First-principles data

## TlAsO4 in Cmcm
r2SCAN shifted to the HSE06 gap results
refractive index for 589 nm light polarised parallel to the a-axis: 1.99
n_b(589 nm): 2.06
RI at 589 nm (along c): 2.05

## Cu2SrSe2 in I4/mmm
r2SCAN shifted to the HSE06 gap results
RI at 589 nm (polarization ⊥ c): 3.13
RI at 589 nm (along c): 3.70

## TiSbO3Cl in C2/m
r2SCAN+rVV10 shifted to the HSE06 gap results
refractive index (589 nm, 37° from c): 2.28
n_b(589 nm): 2.54
index of refraction at 589 nm along a principal axis tilted 18° from a: 2.63

## K2Li2CeO4 in C2/m
r2SCAN shifted to the HSE06 gap results
refractive index (589 nm, 12° from c): 1.77
n_b(589 nm): 1.87
index of refraction at 589 nm along a principal axis tilted 10° from a: 1.88

## GeTe2F12 in Pnnm
r2SCAN shifted to the HSE06 gap results
refractive index for 589 nm light polarised parallel to the a-axis: 1.48
n_b(589 nm): 1.54
RI at 589 nm (along c): 1.55

## K2SrUTe4 in P2/m
r2SCAN+rVV10 shifted to the HSE06 gap results
refractive index (589 nm, 28° from c): 2.38
n_b(589 nm): 2.64
index of refraction at 589 nm along a principal axis tilted 10° from a: 2.75

## C12H14BrNO2 in P21
r2SCAN+rVV10 shifted to the HSE06 gap results
index of refraction at 589 nm along a principal axis tilted 38° from a: 1.63
n_b(589 nm): 1.74
refractive index (589 nm, 27° from c): 1.91

## ZrK3Se3 in C2/m
r2SCAN+rVV10 shifted to the HSE06 gap results
index of refraction at 589 nm along a principal axis tilted 15° from a: 2.12
n_b(589 nm): 2.15
refractive index (589 nm, 28° from c): 2.43

## Bi2AuK2Rb3 in R-3m
r2SCAN+rVV10 shifted to the HSE06 gap results
RI at 589 nm (polarization ⊥ c): 2.93
RI at 589 nm (along c): 6.13

## GaN2H6Cl3 in C2/m
r2SCAN+rVV10 shifted to the HSE06 gap results
refractive index (589 nm, 8° from c): 1.68
index of refraction at 589 nm approximately perpendicular to the bc-plane: 1.78
n_b(589 nm): 1.78

## Bi2KRbCs4 in P-6m2
r2SCAN+rVV10 shifted to the HSE06 gap results
RI at 589 nm (polarization ⊥ c): 1.42
RI at 589 nm (along c): 2.48

## ZrCu2K2Te4 in C222
r2SCAN+rVV10 shifted to the HSE06 gap results
refractive index for 589 nm light polarised parallel to the a-axis: 3.14
n_b(589 nm): 3.03
RI at 589 nm (along c): 3.12

## CuNi3O4 in Cmmm
r2SCAN+U shifted to the HSE06 gap results
refractive index for 589 nm light polarised parallel to the a-axis: 2.54
n_b(589 nm): 2.29
RI at 589 nm (along c): 2.55

## ThCeSr2As4 in P2/m
r2SCAN+rVV10 shifted to the HSE06 gap results
refractive index for 589 nm light polarised parallel to the a-axis: 3.18
n_b(589 nm): 3.26
n(589 nm, E ⊥ ab): 3.17

## CuWO4 in P-1
r2SCAN shifted to the HSE06 gap results
index of refraction at 589 nm along a principal axis tilted 30° from a: 2.02
refractive index (589 nm, 36° from c): 2.20
refractive index for 589 nm light polarised at an angle of 23° to the b-axis: 2.39

## TlAg2CaCl8 in P2/m
r2SCAN+rVV10 shifted to the HSE06 gap results
n_b(589 nm): 1.77
refractive index (589 nm, 38° from c): 2.24
index of refraction at 589 nm along a principal axis tilted 42° from a: 2.79